Simulation summary

Q: What does PBEsol give for alpha-tin (Fd-3m)?
A: The Vickers hardness (empirical model) is 3.324 GPa, the polycrystalline longitudinal sound velocity is 3.556 km/s, the shear sound speed (polycrystalline) is 1.968 km/s and the Debye temperature from elastic wave velocities is 200.2 K.
When it is measured, the Debye temperature is 210 K (gray). When Sn (I41/amd) is measured, the longitudinal speed of sound is 3.32 km/s (298 K) and the transverse speed of sound is 1.7 km/s (approximate). When Sn (phase not stated) is measured, the Knoop hardness is 7.1 kgf/mm² (polycrystal, 100 g load).

Q: What does AM05 give for CoNiGeSi (Pmm2) (+1.2% biaxial strain in the (010) plane)?
A: The atomic volume is 11.8 Å3/atom.

Task: estimate the PBE result for Al3LuLa2O9 (Cmmm) (at 1.5 GPa).
Answer: atomic volume 10.7 Å3/atom

Task: estimate the LAK result for CoVSi (Pnma) (remark: doubtful: the average over energy may be far from the value at the Fermi level itself, and can even change the other way).
Answer: mean density of states in a window of roughly ±0.4 eV centred on E_F 0.566 states/eV per atom

Task: estimate the PBE result for TiFe (Pm-3m).
Answer: mean Fermi speed 4.518 10⁵ m/s

Task: estimate the rigid-ion Morse (force field) result for GeSi2O6 (C2).
Answer: atomic volume 13.7 Å3/atom

Q: What does MACE-MPA-0 (machine-learned potential) give for ZrHfC2 (P4/mmm)?
A: The ΔH_f is -0.95 eV per atom.

Task: estimate the r2SCAN result for D023 hafnium trialuminide.
Answer: mean density of states in a window of roughly ±0.2 eV centred on E_F 0.270 states/eV per atom

Q: What does r2SCAN give for LiNaAs2F12 (R-3m) (remark: doubtful: it includes the strain energy of another functional's geometry)?
A: The ΔH_f is -2.56 eV per atom.

Q: What does PBEsol give for magnesium chromite (MgCr2O4) (Fd-3m) (-1.6% uniaxial strain along [111]) (remark: not the ground state)?
A: The hole effective mass (harmonic mean over directions) is 3.146 m_e, the maximum site-projected spin moment is 2.835 Bohr magnetons, the strain-induced change in total energy is 2.153 meV per atom and the uniaxial stress (tension positive) is -3.935 GPa.
In experiments on unstrained MgCr2O4 (Fd-3m), the ordered moment is 2.63 μB (for Cr, 4.2 K).

Task: estimate the PBEsol result for copper gallium sulfide (CuGaS2) (P3m1) (remark: doubtful).
Answer: mean nearest-neighbor separation 2.249 Å and smallest first-neighbour distance of sulfur 2.226 Å

Q: What does PET-OMat-S+D3(BJ) (machine-learned potential) give for Sn2MgO3 (P2_1/m) (+2.4% uniaxial strain along [010])?
A: The strain-induced change in total energy is 1.990 meV per atom and the uniaxial stress (tension positive) is 1.479 GPa.

Q: What does HSE06 give for a two-dimensional crystal of tin monosulfide (SnS)?
A: The calculated bandgap energy is 1.90 eV.

Q: What does SCAN give for lanthanum monotelluride (LaTe) (P6_3/mmc) (on the lattice of YTe) (remark: doubtful)?
A: The mean Fermi speed is 3.518 10⁵ m/s.

Task: estimate the PBE result for CdMg2As2 (P-3m1).
Answer: calculated bandgap energy 0.18 eV

Q: What does PET-OMat-S (machine-learned potential) give for Ag2Pb2CTe (P-6m2)?
A: The atomic volume is 24.8 Å3/atom.